Computed values

At the LDA level, ordered Sn0.1Si0.9 in I-4m2 (in the unit cell of GeSi9) (remark: doubtful: the gap is so narrow that the bands may be crossed or inverted) shows a theoretical smallest valence-to-conduction band gap at the same k-point of 0.094 eV.